{"compound": "zinc blende AlN with Y on 25% of the cation sites", "system": "stress-free, one quasi-random Al36Y12N48 cell", "method": "HSE06 on r2SCAN+rVV10 geometries", "remark": "this method missed its lab check", "theoretical band gap (counting any defect levels) [eV]": 3.9}
{"compound": "H_i near the pseudomorphic Si0.75Ge0.25/Si(001) interface", "system": "1.3 Å into the Si0.75Ge0.25 from interface 1, bonded to 2 Si at charge +1, bonded to 1 Si at charge -1, Fermi level at the VBM of Si0.75Ge0.25, against H2 molecules", "method": "HSE06", "remark": "one site in one model; its depth differs with its charge; not checked against measurements", "formation energy (charge +1) [eV]": 1.12}
{"compound": "non-crystalline In-Zn oxide of metal composition In:Zn = 5:1", "system": "In atom (bonded to 6 O; 3.90 Å from the defect) at an O vacancy (charge +2; the missing O was bonded to 4 In and 1 Zn; nearest metals Zn at 2.2 Å, In at 2.5 Å, In at 2.6 Å, In at 2.7 Å and In at 2.8 Å)", "method": "LAK on r2SCAN geometries", "remark": "such values missed their lab check, which had only other elements; a learned potential made the glass", "quadrupole coupling C_Q of ¹¹⁵In [MHz]": 192}
{"compound": "isolated neutral Ne–Br diatomic system", "system": "lowest electronic state found, classical scattering by the repulsive part of the potential, by centre-of-mass energy", "method": "scalar-relativistic MP2", "remark": "not checked against measurements", "momentum-transfer cross section (at 100 eV) [Å²]": 2.85, "momentum-transfer cross section (at 300 eV) [Å²]": 1.70, "momentum-transfer cross section (at 1000 eV) [Å²]": 0.829, "momentum-transfer cross section (at 3000 eV) [Å²]": 0.374}
{"compound": "crystalline GaAs (F-43m) containing 6.25 Te_As impurities per hundred As sites (1.4×10²¹ cm⁻³)", "system": "periodic array of neutral dopants, at the undoped r2SCAN lattice, no spin-orbit coupling", "method": "r²SCAN", "remark": "not checked against measurements", "band velocity relative to the undoped band's (corrected for the array's band folding, at the Fermi surface)": 0.99, "spectral weight kept by the unfolded band (at the Fermi surface) [%]": 98, "share of the band on Te (at the Fermi surface) [%]": 3.9, "share of the band on the replaced atom before doping (at the Fermi surface) [%]": 2.4}
{"compound": "Hf(OMe)4 adsorbed on TiN(111), with a full layer of O in the places of the next N, and H on one O in three", "system": "coverage 1.08 per nm², intact", "method": "rev-vdW-DF2", "remark": "an idealized termination", "shortest bond from adsorbate Hf to surface O [Å]": 2.19}
{"compound": "alpha-Al2O3", "space_group": "R-3c", "system": "nitrogen-nitrogen pair (NO–NO), charge +1, spin 1/2, about C1 symmetry, nucleus: Al with 5 O at 1.84 to 1.98 Å and 1 N at 2.00 Å, 2.83 Å from the atom with the most spin", "method": "HSE06", "quadrupole coupling eQVzz/h of ²⁷Al [MHz]": 2.83, "field-gradient asymmetry η": 0.89, "net spin on the atom (in its Voronoi cell) [electrons]": 0.032, "net s spin on the atom (in its PAW sphere) [electrons]": 0.007, "net p spin on the atom (in its PAW sphere) [electrons]": 0.014, "net d spin on the atom (in its PAW sphere) [electrons]": 0.006}
{"compound": "gaseous Nb(vinyl)F4", "method": "PBE0-D3(BJ)", "Nb-C distance (centre to ligand) [Å]": 2.119, "shortest Nb-F distance (centre to ligand) [Å]": 1.841, "longest Nb-F distance (centre to ligand) [Å]": 1.868, "intrinsic atomic orbital charge on the central Nb [e]": 2.02, "Bader charge on the central Nb [e]": 2.88}